DFT results

AlEt3 adsorbed on hydroxylated monoclinic ZrO2(-111), with 4.5 bridging OH per nm², coverage 0.75 per nm², intact by r²SCAN+rVV10 (remark: not checked against measurements; counts from the monomer, though the vapour can be largely dimers; a bond of the surface opens) → adsorption energy (negative if bound) -2.24 eV
C segregant at the Ti-terminated Cu(111)/TiN(111) coincidence interface, substitutional solute on the Cu sublattice at 0.2 Å from the interfacial plane, 0.66 nm² per solute, 4:3 supercell matching, rotation 30°, in-plane strain in TiN of -2.4% and -2.4% by r²SCAN (remark: not checked against measurements; an idealized interface, with no sites tried inside the TiN) → segregation energy from an interstitial site in bulk Cu (negative if bound) -1.12 eV
amorphous InGaZnO4 of low density (5.53 g/cm³), Zn atom (bonded to 4 O at 1.94 to 2.07 Å), defect-free, quenched sample 6 by LAK on r²SCAN geometries (remark: such values missed their lab check; a learned potential made the glass) → quadrupole coupling C_Q of ⁶⁷Zn -22.3 MHz
the gas-phase reaction AsMe2 → AsMe + Me by a collision-limit estimate on r²SCAN-D4//PBE0-D3(BJ) (remark: not checked against measurements) → log10 of an upper bound on the high-pressure rate constant in s⁻¹ (200 °C) -8.6, log10 of an upper bound on the high-pressure rate constant in s⁻¹ (300 °C) -4.1, log10 of an upper bound on the high-pressure rate constant in s⁻¹ (400 °C) -0.9
Br loss from MoO2Br2* to give MoO2Br* and Br* on the Si-terminated (112) facet of tetragonal-phase MoSi2 already carrying 12.1 O adatoms per nm², supercell area of 1.24 nm² by rev-vdW-DF2 (remark: this method puts whole depositions too far uphill; the surface itself rearranges; the layer rearranges into a higher form than its reference, and a lower one may exist; it may split as it lands; the layer has a lower arrangement that the search missed; may include a further rebuilding of the surface) → reaction energy (each species adsorbed separately) 0.21 eV
gas-phase ion-pair formation e⁻ + Mo(allyl) → Mo⁺ + allyl⁻ + e⁻ by CCSD(T)//ωB97X-D3(BJ) (remark: not checked against measurements) → thermochemical threshold energy at 0 K 8.43 eV
gaseous MoOI2, 10 Pa in N2 diluent (100 Pa) by unimolecular rate theory on PBE0-D3(BJ) (remark: the same calculation in ωB97M-V missed its lab check on main-group rates) → log10 of an upper bound on the total one-step unimolecular decomposition rate in s⁻¹ (100 °C) -28.5, log10 of an upper bound on the total one-step unimolecular decomposition rate in s⁻¹ (200 °C) -20.0, log10 of an upper bound on the total one-step unimolecular decomposition rate in s⁻¹ (300 °C) -14.5, log10 of an upper bound on the total one-step unimolecular decomposition rate in s⁻¹ (400 °C) -10.7
AlH2Cp adsorbed on Al-terminated γ-TiAl(110) by RPBE//rev-vdW-DF2 (remark: the same calculation in rev-vdW-DF2 missed its lab check; a bond is so stretched that an adsorbate may be little more than its pieces; some starts fell apart, so it may be short-lived) → formation energy (against AlH2Cp(g)) -1.33 eV, formation energy (against Al(s), CH4(g) and H2(g)) 5.83 eV
Si-doped t-ZrO2 (P42/nmc, 6.25% Si on cation sites), +2% biaxial strain relative to the polar phase's (111) plane, lowest-energy orientation for this phase, one Zr30Si2O64 SQS cell by r²SCAN+rVV10 (remark: the tetragonal cell is distorted, and is tetragonal only on average) → density 5.813 g/cm³, effective polar phonon frequency 270 cm-1
Mo (110), bare, reaction C7H5O* + H2 → benzaldehyde + H* at a full inhibitor layer of benzaldehyde (bound by benzaldehyde → C7H5O* + ½ H2; 2.0 per nm²), 10 Pa gas pressure, 1.54 nm² cell by transition-state theory on r²SCAN+rVV10 (remark: this method missed its lab check on layers' densities and losses; a barrierless path may exist; the saddle covers only part of the step; the saddle may be that of another motion; the top comes before the co-reactant splits) → Arrhenius activation energy of the reaction from the adsorbed state (250 °C) 0.30 eV, log10 of the prefactor of the reaction from the adsorbed state in s⁻¹ (250 °C) 14.2, log10 of the rate constant of the reaction from the adsorbed state in s⁻¹ (250 °C) 11.4, log10 of the reverse rate constant in s⁻¹ (250 °C) 4.9, log10 of the reaction probability per collision (250 °C) -25.5
product complex of the gas-phase silylation Ir(EtCp)(chd) + SiH4 → Ir(SiH3)(chd) + EtCpH, singlet; EtCpH: 1-ethylcyclopentadiene, chd: 1,3-cyclohexadiene by ωB97M-V//ωB97X-D3(BJ) (remark: not checked against measurements) → enthalpy at 298 K relative to the separated reactants -23.5 kJ/mol
amorphous In-Ga-Zn oxide (In:Ga:Zn = 5:1:3), Zn atom (neighbours O at 1.86, 1.88 and 2.05 Å; nearest metal Zn at 2.95 Å; 2.16 Å from the defect) at an O vacancy (charge +1; the missing O was bonded to 1 Ga and 2 Zn; nearest metals Ga at 1.8 Å, Zn at 2.0 Å, Zn at 2.2 Å, In at 2.9 Å and Ga at 3.4 Å) by r²SCAN (remark: not checked against measurements; a learned potential made the glass; the isotropic part lacks core polarization; this form is never the stable one in HSE06) → isotropic ⁶⁷Zn hyperfine coupling 16.8 MHz, principal ⁶⁷Zn hyperfine value (smallest in size) 12.4 MHz, principal ⁶⁷Zn hyperfine value (middle in size) 15.9 MHz, principal ⁶⁷Zn hyperfine value (largest in size) 21.9 MHz
reaction C6H6* → cyclo[CCHCHCHCHCH]* + H* on Si-terminated C49-TiSi2(021) (axes a < c < b) by RPBE//rev-vdW-DF2 (remark: the reactant is unbound in this method, so this means little) → activation barrier from the adsorbed reactant 1.47 eV
diamond cubic Si, iron at an interstitial site, charge 0, spin 1, about Td symmetry, nucleus: Fe with 10 Si at 2.39 to 2.74 Å, part of the defect and with the most spin by r²SCAN on HSE06 geometries (remark: transition-metal guests' couplings missed their lab check; the orbital term is left out, and may be large) → isotropic ⁵⁷Fe hyperfine coupling a -13.3 MHz, axial ⁵⁷Fe hyperfine coupling b (A∥ = a + 2b) 0.00 MHz
zinc-blende SiGe [F-43m], Zr migration by the interstitial mechanism, an ordered alloy, path: the lowest for long-range travel, charge +1 by PBEsol (remark: a change of spin could lower the barrier; not checked against measurements) → migration barrier 2.29 eV, migration volume (positive if pressure raises the barrier) 10.1 Å³, slope of the migration barrier with tensile biaxial strain in the (001) plane (minimum over orientations) -71 meV/%, slope of the migration barrier with tensile biaxial strain in the (001) plane (maximum over orientations) -49 meV/%, slope of the migration barrier with tensile strain under uniaxial stress along [110] (minimum over orientations) -76 meV/%, slope of the migration barrier with tensile strain under uniaxial stress along [110] (maximum over orientations) 29 meV/%
surface reaction Ta(NH)Br3(a) → Ta(NH)Br2(a) + Br(a) on the N termination of ε-TaN(10-11) by optB88-vdW//rev-vdW-DF2 (remark: the same calculation in rev-vdW-DF2 missed its lab check) → activation barrier from the adsorbed reactant 0.08 eV
gaseous CH2FCl⁺, doublet, cation of: chlorofluoromethane by ωB97X-D3(BJ) → Hirshfeld spin population on the F atom 0.04, Hirshfeld spin population on the Cl atom 0.72
β-Ga2O3 [C2/m], arsenic on the oxygen site, 3-coordinated O site shared by two Ga tetrahedra, net charge -1, arsenic shifted off the lattice site, phonon–carrier scattering omitted, N_defect = 1×10^20 cm^-3 by r²SCAN + T-matrix and Boltzmann transport (remark: this method missed its lab check on dopants that give free carriers; the longest shear waves are probably too slow) → mean phonon-defect scattering rate from the mass change alone (1 THz) 0.058 ns⁻¹
gaseous MoCp(OH)2, name: (cyclopentadienyl)dihydroxomolybdenum by ωB97X-D3(BJ) (remark: a ground state's spin is unsure) → O-Mo-O angle 113 degrees
B(OH)F-OSi(OH)3 + H3O⁺ acid hydrolysis reaction in water (B-O cleavage, borosilicate glass cluster model), with 3 extra explicit water molecules and 1 M etchant, via an associative route by PBE0-D3(BJ)/SMD//B3LYP-D4 (remark: this method missed its lab check; probably too high, as the hydronium must stay beside the bond) → Gibbs energy barrier at 25 °C (largest rise from the reactants or any minimum reached first) 56.2 kJ/mol, log10 of the Eyring rate per bond in s⁻¹ (25 °C, 1 mol/L of etchant) 3.0
HF-induced Si–C bond rupture in SiF3-CH(SiH3)2 (a molecular model of SiC or SiCO) in aqueous media, with 3 extra explicit water molecules and 1 M etchant, via an associative route by ωB97M-V/SMD//B3LYP-D4 (remark: this method missed its lab check) → Gibbs energy barrier at 25 °C (largest rise from the reactants or any minimum reached first) 148.4 kJ/mol, log10 of the Eyring rate per bond in s⁻¹ (25 °C, 1 mol/L of etchant) -13.2, log10 of the second-order Eyring rate constant per bond in L mol⁻¹ s⁻¹ (25 °C, dilute limit) -13.2
RhSi [Pnma], interstitial Si by RPBE (remark: not checked against measurements) → effective formation energy (stoichiometric crystal at 300 °C) 2.78 eV
amorphous In-Ga-Zn-O (In:Ga:Zn = 2:2:1), In atom (bonded to 5 O and 1 H; to 5 O without the defect; 2.00 Å from the defect) at interstitial H (charge -1; as H on metal; nearest metals In at 1.9 Å, In at 2.0 Å, Zn at 2.5 Å, Ga at 2.7 Å and Zn at 3.1 Å) by HSE06 on r²SCAN geometries (remark: such values missed their lab check, which had only other elements; a learned potential made the glass; usually not the lowest form at this charge; includes a lasting rearrangement of the glass) → quadrupole coupling C_Q of ¹¹⁵In -210 MHz
bare Pnma-NiSi(010) (shortest cell edge along b), F atom (bonded to Si of the surface; one of 2 alike) of reacted F2 (split into 2 × F (on Si)), adsorption density 0.89 nm⁻² by r²SCAN+rVV10 (remark: the thin slab distorts; the surface is metastable, as it has a lower form; other products may be lower) → bond length F-Si (to the surface) 1.60 Å, height above the adsorbate-free surface's top heavy atom 1.6 Å